With PBEsol, we obtain for Pb substituting for Mg (PbMg) in AuPdPtMg [Pmmm, No. 47] (substitution level 1/8) a substitution energy of 1.30 eV.
With PET-OMat-S+D3(BJ) (machine-learned potential), we obtain for In substituting for Cd (InCd) (next to 4 Se) in Zn₂Cd₃Se₂Te₃ [Cm, No. 8] (substitution level 1/9) a substitution energy of 0.61 eV.
With r2SCAN+rVV10+SOC, we obtain for Sn substituting for P (next to 1 Al and 3 In) in In3AlP2Sb2 [Pm] (1 in 8) (remark: doubtful: it includes the strain energy of another functional's geometry) a substitution energy of 1.50 eV.
Calculations on Cd substituting for Ag (CdAg) in InAgTe₂ [I4̄2d, No. 122] (substitution level 1/8) with r²SCAN yield a substitution energy of 0.25 eV.
Calculations on Zn substituting for Ge in Pd2Ge [I4/mmm] (1 in 8) with r²SCAN yield a substitution energy of 0.15 eV.
Calculations on Pd substituting for Ir (PdIr) in IrCuLaGe₂ [I4̄m2, No. 119] (substitution level 1/5) with vdW-DF-C09 (remark: doubtful: it includes the strain energy of another functional's geometry) yield a substitution energy of -0.70 eV.
Calculations on Ti substituting for Mg (TiMg) in AlB2-type MgB₂ (substitution level 1/8) with LDA yield a substitution energy of -2.26 eV.
Calculations on As substituting for Si (AsSi) in Ti₆Ge₂Si [P31m, No. 157] (substitution level 1/6) with HSE06 yield a substitution energy of -0.75 eV.
Calculations on Co substituting for Mg (CoMg) in MgCN₂ [R3̄m, No. 166] (substitution level 1/16) with PET-OMat-S (machine-learned potential) yield a substitution energy of 3.89 eV.
With PBEsol, we obtain for B substituting for Zn (site 2 of 3) in CdZnSSe [Pmm2] (1 in 6) a substitution energy of 2.83 eV.
With r2SCAN+SOC, we obtain for Sn substituting for Zn (SnZn) in ZnAuTi₄C₂ [P6̄m2, No. 187] (substitution level 1/4) a substitution energy of -1.29 eV.
With r²SCAN, we obtain for Te substituting for S (TeS) in ZnHgC₄N₄S₄ [P1, No. 1] (substitution level 1/8) a substitution energy of 0.71 eV.